Crystal, Functional, Remark, Dissociation energy (T = 0 K) [eV]
the gas-phase dissociation GeMe2(vinyl)⁺ → GeMe(vinyl) + CH3⁺, ωB97M-V//ωB97X-D3(BJ), not checked against measurements, 5.50
gas-phase reaction WF(OH)⁻ → W(OH)⁻ + F, ωB97M-V//ωB97X-D3(BJ), not checked against measurements, 6.27